Simulation summary

an SnS-type monolayer of GeS, at +4% strain along the armchair axis with the other axis held, uniform polarization reversal at fixed lattice
functional: r²SCAN+rVV10
remark: not checked against measurements
polarization switching barrier: 740.91 meV per 4-atom cell

an SnS-type monolayer of GeSe, at -2% strain along the armchair axis with the other axis held, uniform polarization reversal at fixed lattice
functional: LDA
remark: not checked against measurements
polarization switching barrier: 4.16 meV per 4-atom cell

ML SnS (SnS structure), biaxial strain ε = -2%, uniform polarization switching, fixed cell
functional: r²SCAN+rVV10
remark: not checked against measurements
polarization switching barrier: 63.75 meV per 4-atom cell

an SnS-type monolayer of SnSe, at +4% strain along the zigzag axis with the other axis held, uniform polarization reversal at fixed lattice
functional: r²SCAN
remark: not checked against measurements
polarization switching barrier: 107.20 meV per 4-atom cell

two-dimensional SnTe monolayer with the SnS-type lattice, at +4% strain along the armchair axis with the other axis held, uniform polarization reversal at fixed lattice
functional: HSE06 on r²SCAN+rVV10 geometries
remark: not checked against measurements; not at this method's own saddle
polarization switching barrier: 61.52 meV per 4-atom cell